DFT results

| Formula | Symmetry | System | Functional | Remark | Result |
|---|---|---|---|---|---|
| amorphous In-Ga-Zn-O (In:Ga:Zn = 5:1:6) | - | O atom (bonded to 2 In and 1 Ga; 2.65 Å from the defect) at an O vacancy holding two H (charge 0; as two H on metals; the missing O was bonded to 3 In; nearest metals In at 2.0 Å, In at 2.4 Å, In at 2.5 Å, In at 2.6 Å and In at 3.1 Å) | DFT-r2SCAN | not checked against measurements; a learned potential made the glass; includes a lasting rearrangement of the glass; with the core hole its sign may differ | initial-state oxygen 1s core-electron binding energy minus its mean value in the film without defects 0.00 eV; defect-induced initial-state shift in the O 1s binding energy of the same atom 0.26 eV |
| diamond cubic Si | Fd-3m | Pd on Si's site, net spin 0 μB at charge +2 and 1 μB at charge +1 | DFT-HSE06 | such barriers missed their lab check, and real ones can be far lower | Marcus barrier height for electron trapping at the defect with charge +2 1.73 eV; classical hole-capture energy barrier from the crossing of the configuration-coordinate curves, initial charge +1 0.02 eV; nonradiative hole capture barrier in the Marcus approximation, charge state +1 before capture 0.02 eV |
| SF₆/monoclinic ZrO₂(1̄11) adsorption system, bare surface | - | undissociated, 0.75 molecules/nm² | r2SCAN+rVV10 | - | net charge of the adsorbed species by Bader partitioning -0.03 e; adsorption-induced vacuum level shift -0.32 eV |
| one N atom replacing one O atom in amorphous In-Ga oxide (In:Ga atomic ratio 1:1) | - | 3-site mean, nearest neighbours of the replaced O: 2 In, 1 Ga | DFT-HSE06 | a learned potential made the glass; not checked against measurements, and a related check on crystals missed; the RPA puts such levels lower in energy | (+/-) level's depth below the conduction band minimum 0.91 eV |